DFT results

1. Na₂Mg₂PSb in P4mm: BLYP elastic Debye temperature θD 263.8 K
2. Zr₂CoNi in P2₁/m: GGA-PBEsol elastic Debye temperature θD 290.1 K
3. CaIn2S3O in Cm: GGA-PBEsol elastic Debye temperature θD 323.1 K
4. Li₂NaAuO in P4/mmm: GGA-PBEsol elastic Debye temperature θD 290.6 K
5. PdCu₂In in P4/mmm: GGA-PBEsol elastic Debye temperature θD 298.3 K
6. RePt3 in I4/mmm: HISS elastic Debye temperature θD 371.8 K
7. PtPd₂Ga in P4/mmm: HSE elastic Debye temperature θD 275.5 K
8. TaTiC₂ in Pmmn: GGA-PBEsol elastic Debye temperature θD 705.4 K
9. Ag2GaAlO4 in Pmma: GGA-PBEsol elastic Debye temperature θD 426.0 K
10. BaMg₂P₂ in Fddd: r²SCAN elastic Debye temperature θD 298.5 K
11. SrSbO₂Cl in Cmcm: GAM elastic Debye temperature θD 240.2 K
12. CsRb₂MgI₅ in Immm: GGA-PBEsol elastic Debye temperature θD 107.7 K
13. ScAuO₂ in R3̄m: GGA-PBEsol elastic Debye temperature θD 320.1 K
14. Y2PtCu in P4/mmm: HSE elastic Debye temperature θD 255.6 K
15. Ag3CuPd2Sn2 in Amm2: GGA-PBEsol elastic Debye temperature θD 233.5 K
16. La2IrAg in P4/mmm: HSE elastic Debye temperature θD 188.7 K
17. Ba₂PbSrO₄ in Cmmm: GGA-PBEsol elastic Debye temperature θD 307.2 K
18. RaSrSe₂ in R3̄m: SOGGA elastic Debye temperature θD 206.7 K
19. ScAgGa in P6̄m2: HSE elastic Debye temperature θD 351.5 K
20. Zr2GaN in R-3m: DFT-LDA elastic Debye temperature θD 459.5 K
21. NbIr₅ in Cmmm: GGA-PBEsol elastic Debye temperature θD 444.7 K
22. Fr2CaH4 in I4/mmm: GGA-PBEsol elastic Debye temperature θD 170.9 K
23. Sr₂Ni₃ in Immm: r²SCAN elastic Debye temperature θD 245.1 K
24. K2CaCl4 in C2/m: GGA-PBEsol elastic Debye temperature θD 227.6 K, hole effective mass (harmonic mean over directions) 1.626 m_0